Calculated properties

compound & space group & system & experiment & theory & remark & electron effective mass m* [m_0] \\
\hline
Li2Ta2Se3S & P3m1 & - & - & GGA-PBEsol & - & 0.44 \\
CdMg$_4$S$_3$Te$_2$ & Imm2 & - & - & optB88-vdW & - & 0.21 \\
NaRb$_2$Ag$_3$BiSb & R3m & - & - & GGA-PBEsol & - & 0.25 \\
Ag2ZnSiSTe3 & Cm & - & - & r²SCAN & - & 0.13 \\
Nb$_2$Co$_2$SiGe & P$\bar{4}$m2 & +2.4% strain along the [001] axis, no transverse cell relaxation & - & r²SCAN & doubtful & 0.23 \\
SrCa$_2$As$_2$ & P$\bar{3}$m1 & - & - & r²SCAN & - & 0.71 \\
Li3PSe4 & Pmn21 & - & - & r²SCAN & doubtful & 0.70 \\
M-niobia & - & - & Nb2O5 (phase not stated): electron mass 3 m_e (density-of-states) & r²SCAN & - & 0.53 \\
GdAgS$_2$ & I4$_1$md & - & - & r²SCAN & - & 0.26 \\
C$_5$H$_8$NO$_3$PS & P2$_1$/c & 3 GPa & - & HSE06+D3(BJ) & doubtful & 5.66 \\
Sr2TeSe2 & I4/mmm & at 4 GPa & - & vdW-DF-cx & - & 0.27 \\
alpha-tin(II) selenide & - & ε_[001] = +0.75%, uniaxial & - & vdW-DF-C09 & - & 0.21 \\
TiSSe & I212121 & - & - & GFN1-xTB (tight binding) & doubtful: it relaxed to a cell whose proportions differ from the given one's by over 8% & 2.89 \\
C$_{18}$H$_8$N$_4$O$_2$ & C2/m & +2% strain along the [100] axis, no transverse cell relaxation & - & r2SCAN+D3(BJ)-ATM & doubtful & 1.49 \\
monoclinic indium niobate & - & biaxial ε$_∥$ = +2%, (001) plane & - & AM05 & doubtful & 1.03 \\
CsCl-type cesium bromide & - & biaxial ε$_∥$ = -0.8%, (110) plane & - & vdW-DF2 & - & 0.32 \\